Calculated properties

DFT (r2SCAN) predicts that the (010) surface of TiSbTe in Immm has a γ_surf of 0.43 J/m². hybrid DFT (HSE06) predicts that Ca16Hf15TeO48 in P1 has a theoretical E_gap with SO coupling of 4.96 eV. hybrid DFT (HSE06) predicts that Rb4YSc3S8 in R-3m has a theoretical E_gap with SO coupling of 2.85 eV. DFT (r2SCAN) predicts that Sc2MoAl3 in R-3m has a D_calc of 4.08 g/cc, a decomposition energy (negative if stable) of -6 meV/atom, a cohesion energy of 4.54 eV atom⁻¹ and a N(EF) of 0.52 per eV per atom. DFT (r2SCAN) gives Sc4CuAl7 in R-3m (remark: the magnetic order is undecided) a net magnetic moment μ of 0.07 Bohr magnetons per atom. r²SCAN+rVV10 predicts that the (130) face of KY2CuSe4 in Cmcm has an ionization potential of 4.52 eV. the study of doping limits (r²SCAN, against HSE06's band edges) gives fergusonite YNbO4 in C2/c an upper limit of the Fermi level under n-type doping, measured down from the CBM of 0.43 eV and an E_pin(p-type) − E_VBM of 1.25 eV. r²SCAN+rVV10 predicts that 3R-MoSe2 has a net magnetic moment μ of 0.00 Bohr magnetons per atom. DFT (r2SCAN) gives Ni5Mn2O8 in Immm a bulk modulus B of 179 GPa. DFT (r2SCAN) gives Mg2CoNiIr2 in Ama2 a formation energy per atom of -0.27 eV atom⁻¹. DFT (r2SCAN) predicts that Sc12Co2IrSnSi2 in Immm has a shear modulus of elasticity of 60 GPa and a modulus of elasticity in tension of 147 GPa. DFT (r2SCAN) gives Mg2ZrO4 in P4122 a net magnetic moment μ of 0.00 Bohr magnetons per atom.